First-principles data

## NbO (space group Pm-3m), Cl on the O site (ClO), site fraction 1/12
DFT-PBEsol results
a-axis lattice constant: 4.248 Å
mean distance between the dopant and its 4 nearest neighbours: 2.323 Å
ΔV_atom/V_atom: 4.053 %

## Au2SeCl2 (space group P-1), Bi substituting for Se, 16.7% Bi
r2SCAN+D3(BJ) results
a-axis lattice constant: 3.766 Å
unit cell dimension b: 7.273 Å
unit-cell parameter c: 8.906 Å
mean distance between the dopant and its 4 nearest neighbours: 2.799 Å
ΔV_atom/V_atom: 1.076 %

## Ga8TeSe4S3 (space group P3m1)
r2SCAN+D3(BJ) results
a-axis lattice constant: 3.733 Å
unit-cell parameter c: 31.93 Å

## HgIn4P4S (space group R3m), As substituting for S, 1 in 4
DFT-r2SCAN results
a-axis lattice constant: 4.173 Å
unit-cell parameter c: 51.54 Å
mean distance between the dopant and its 4 nearest neighbours: 2.590 Å
ΔV_atom/V_atom: 0.382 %

## Ba4Rh2Ag (space group I-42d), In substituting for Ag, 1 in 4
DFT-r2SCAN results
a-axis lattice constant: 9.898 Å
unit-cell parameter c: 9.507 Å
mean distance between the dopant and its 8 nearest neighbours: 3.533 Å
ΔV_atom/V_atom: 1.184 %

## IrSn (space group P-3m1), Ge on the Ir site (GeIr), site fraction 1/18
DFT-r2SCAN results
a-axis lattice constant: 4.049 Å
unit-cell parameter c: 5.529 Å
mean distance between the dopant and its 8 nearest neighbours: 2.795 Å
ΔV_atom/V_atom: 1.083 %

## Hf6Zr2Ti2Se19Cl, sheet
DFT-PBEsol results
a-axis lattice constant: 7.326 Å
unit cell dimension b: 15.96 Å
z_max − z_min of the atomic positions: 3.325 Å

## LaPt2PdSi2 (space group C2/m), Al substituting for Pt, 1 in 8
DFT-r2SCAN results
a-axis lattice constant: 7.322 Å
unit cell dimension b: 4.220 Å
unit-cell parameter c: 7.058 Å
mean distance between the dopant and its 7 nearest neighbours: 2.591 Å
ΔV_atom/V_atom: 0.447 %

## Ca2AuCu3Ge4 (space group P-4m2)
DFT-r2SCAN results
a-axis lattice constant: 4.159 Å
unit-cell parameter c: 10.39 Å

## high-pressure delta-V2O5, Re on the vanadium site (Re_V), site fraction 1/8
DFT-r2SCAN results
a-axis lattice constant: 12.01 Å
unit-cell parameter c: 5.308 Å
ΔV_atom/V_atom: 1.721 %

## WMo3Se6Te2 (space group Cm), Br on the Se site (BrSe) (site 6 of 6), site fraction 1/12
r2SCAN+D3(BJ) results
a-axis lattice constant: 27.43 Å
unit cell dimension b: 3.357 Å
unit-cell parameter c: 5.819 Å
mean distance between the dopant and its 3 nearest neighbours: 2.628 Å
ΔV_atom/V_atom: 0.212 %

## Ca2SnO4 (space group Pbam), Gd on the Ca site (GdCa), site fraction 1/8
DFT-PBEsol results
a-axis lattice constant: 5.748 Å
unit cell dimension b: 9.674 Å
unit-cell parameter c: 3.303 Å
mean distance between the dopant and its 7 nearest neighbours: 2.388 Å
ΔV_atom/V_atom: 1.594 %

## Ti3MoRh2 (space group P-3m1), Ru on the Rh site (RuRh) (next to 8 Ti), site fraction 1/12
DFT-r2SCAN results
a-axis lattice constant: 4.387 Å
unit-cell parameter c: 10.71 Å
mean distance between the dopant and its 8 nearest neighbours: 2.655 Å
ΔV_atom/V_atom: -0.007 %

## MgGeP2 (space group I-42d), Ag on the Mg site (AgMg), site fraction 1/10
DFT-r2SCAN results
a-axis lattice constant: 5.777 Å
unit-cell parameter c: 10.52 Å
mean distance between the dopant and its 4 nearest neighbours: 2.495 Å
ΔV_atom/V_atom: -0.463 %

## Mo4SSe4Te3 (space group Cm)
r2SCAN+rVV10 results
a-axis lattice constant: 27.53 Å
unit cell dimension b: 3.372 Å
unit-cell parameter c: 5.833 Å

## CdHgZn2Te4 (space group Amm2), In on the Hg site (InHg), site fraction 1/4
DFT-r2SCAN results
a-axis lattice constant: 4.479 Å
unit cell dimension b: 8.937 Å
unit-cell parameter c: 12.86 Å
mean distance between the dopant and its 4 nearest neighbours: 2.916 Å
ΔV_atom/V_atom: 1.131 %

## Au3Sn2Sb (space group C2/c)
DFT-r2SCAN results
a-axis lattice constant: 11.07 Å
unit cell dimension b: 8.588 Å
unit-cell parameter c: 6.895 Å
ρ: 10.40 g/cm³
mean nearest-neighbour (NN) spacing: 2.765 Å
interaxial angle β in the conventional cell: 112.3 deg

## BaRh2Sb (space group R-3m)
DFT-r2SCAN results
a-axis lattice constant: 4.513 Å
unit-cell parameter c: 16.83 Å

## NbCo2 (space group P63/mmc)
DFT-PBEsol results
a-axis lattice constant: 4.712 Å
unit-cell parameter c: 7.651 Å
ρ: 9.517 g/cm³
mean nearest-neighbour (NN) spacing: 2.475 Å
smallest interatomic separation: 2.333 Å

## Ga2TeSe (space group C2/m)
r2SCAN+D3(BJ) results
a-axis lattice constant: 33.92 Å
unit cell dimension b: 3.924 Å
unit-cell parameter c: 6.762 Å
ρ: 5.188 g/cm³
mean nearest-neighbour (NN) spacing: 2.488 Å
interaxial angle β in the conventional cell: 100.2 deg

## CrFe17Ge6 (space group C2)
DFT-PBEsol results
a-axis lattice constant: 9.694 Å
unit cell dimension b: 8.778 Å
unit-cell parameter c: 6.531 Å

## BaInO3 (space group Pm-3m)
DFT-r2SCAN results
a-axis lattice constant: 4.217 Å

## YAlN2 (space group Pna21), Ga on the Y site (GaY), site fraction 1/8
DFT-HSE06 results
a-axis lattice constant: 5.890 Å
unit cell dimension b: 6.875 Å
unit-cell parameter c: 5.243 Å
mean distance between the dopant and its 4 nearest neighbours: 2.027 Å
ΔV_atom/V_atom: -2.694 %

## Zr2Rh2Au (space group P4/mbm), Mo on the Zr site (MoZr), site fraction 1/12
DFT-r2SCAN results
a-axis lattice constant: 7.397 Å
unit-cell parameter c: 3.242 Å
mean distance between the dopant and its 6 nearest neighbours: 2.607 Å
ΔV_atom/V_atom: -1.057 %

## Nb5MoSn2 (space group P-4m2), V substituting for Nb (site 1 of 2), 20% V
DFT-r2SCAN results
a-axis lattice constant: 5.212 Å
unit-cell parameter c: 5.210 Å
mean distance between the dopant and its 14 nearest neighbours: 3.028 Å
ΔV_atom/V_atom: -3.008 %

## AlInN2 (space group Cm)
DFT-r2SCAN results
a-axis lattice constant: 5.743 Å
unit cell dimension b: 3.316 Å
unit-cell parameter c: 10.87 Å
ρ: 5.447 g/cm³
mean nearest-neighbour (NN) spacing: 1.970 Å
mean In–neighbor distance (4 nearest neighbors): 2.115 Å

## Cs2PdTe2 (space group C2/m)
DFT-r2SCAN results
a-axis lattice constant: 12.03 Å
unit cell dimension b: 8.437 Å
unit-cell parameter c: 4.095 Å
ρ: 5.327 g/cm³
mean nearest-neighbour (NN) spacing: 3.147 Å
mean Pd–neighbor distance (4 nearest neighbors): 2.677 Å

## CsSc2F7 (space group Cmmm)
DFT-r2SCAN results
a-axis lattice constant: 6.513 Å
unit cell dimension b: 11.09 Å
unit-cell parameter c: 4.116 Å

## SrPdGa2 (space group R-3m)
DFT-PBEsol results
a-axis lattice constant: 4.305 Å
unit-cell parameter c: 16.49 Å
ρ: 6.277 g/cm³
mean nearest-neighbour (NN) spacing: 2.739 Å
smallest interatomic separation: 2.561 Å

## CaHSBr (space group P63mc)
DFT-HSE06 results
a-axis lattice constant: 4.354 Å
unit-cell parameter c: 13.12 Å
ρ: 2.360 g/cm³
mean nearest-neighbour (NN) spacing: 2.118 Å
smallest interatomic separation: 1.340 Å

## Ni2AuSn2Sb2 (space group R-3m)
DFT-r2SCAN results
a-axis lattice constant: 4.303 Å
unit-cell parameter c: 26.51 Å
ρ: 9.319 g/cm³
mean nearest-neighbour (NN) spacing: 2.670 Å
smallest interatomic separation: 2.592 Å

## Mg3S2Se (space group Immm)
DFT-r2SCAN results
a-axis lattice constant: 3.740 Å
unit cell dimension b: 5.301 Å
unit-cell parameter c: 11.23 Å